Calculations on the reaction [C6H4N3]* + RuO4 → [C6H4N3]O2RuO2* at a full inhibitor layer of benzotriazole (bound by benzotriazole + OH* → C6H4N3* + H2O; 2.1 per nm²) on a-SiO2 (4.1 OH/nm²) (1.45 nm² cell) with r²SCAN+rVV10 (remark: not checked against measurements; one patch of a glass that a learned potential made; the slab has a lower form) yield an ETS relative to the separated reactants of 0.09 eV, a reaction barrier from the adsorbed state of 0.73 eV and a reaction energy from the separated reactants to the adsorbed products of -0.96 eV.